DFT results

Q: What does vdW-DF-cx give for FeGe(OH)6 (No. 1)?
A: The m_spin(Fe) is 3.41 μB.